We ran r²SCAN+rVV10 on In3Se2S2 [C2/m] and found that its density is 5.72 g/cm³, its energy above competing phases is 32 meV/atom, its cohesive energy is 3.47 eV/atom and its states at Fermi level is 0.17 per eV per atom.

When Rb₂OsO₅ [#107] is calculated with DFT (r2SCAN), the density is 4.53 g/cm³, the energy above competing phases is 34 meV/atom and the cohesive energy is 4.41 eV/atom.

When Sc₃PdCu₈ [#166] is calculated with DFT (r2SCAN), the density is 7.17 g/cm³, the energy above competing phases is 57 meV/atom, the cohesive energy is 4.21 eV/atom and the states at Fermi level is 0.66 per eV per atom.

When Sb₄Te₃ [#166] is calculated with optB86b-vdW, the density is 6.43 g/cm³, the energy above competing phases is 2 meV/atom and the states at Fermi level is 0.04 per eV per atom.

When La₃Ni₂Ga₃ [#63] is calculated with DFT (r2SCAN), the density is 6.97 g/cm³, the energy above competing phases is 63 meV/atom, the cohesive energy is 4.27 eV/atom and the states at Fermi level is 0.74 per eV per atom.

We ran DFT (r2SCAN) on Sc₆HO [#163] and found that its density is 3.28 g/cm³, its energy above competing phases is 52 meV/atom, its cohesive energy is 4.55 eV/atom and its states at Fermi level is 0.80 per eV per atom.

When Sc₂SnTe₄ [#62] is calculated with DFT (r2SCAN), the density is 5.54 g/cm³, the energy above competing phases is 39 meV/atom and the cohesive energy is 3.98 eV/atom.

When Ba2CaIrO6 [Fm-3m] is calculated with DFT (r2SCAN), the density is 6.83 g/cm³, the energy above competing phases is -96 meV/atom and the cohesive energy is 5.43 eV/atom.

When La2Ni4ZnGe3 [P4mm] is calculated with DFT (r2SCAN), the density is 7.62 g/cm³, the energy above competing phases is 45 meV/atom, the cohesive energy is 4.54 eV/atom and the states at Fermi level is 0.74 per eV per atom.

We ran DFT (r2SCAN) on La₈Ir₄Pd [#12] and found that its density is 8.07 g/cm³, its energy above competing phases is 13 meV/atom and its cohesive energy is 5.65 eV/atom.

When anti-rutile dititanium nitride is calculated with DFT (r2SCAN), the density is 4.95 g/cm³, the energy above competing phases is -53 meV/atom, the cohesive energy is 6.17 eV/atom and the states at Fermi level is 0.45 per eV per atom. When it is measured, the density is 4.91 g/cm³ (X-ray density).

We ran DFT (r2SCAN) on zinc-blende GeSi [F-43m] and found that its density is 3.92 g/cm³, its energy above competing phases is 13 meV/atom and its cohesive energy is 4.26 eV/atom.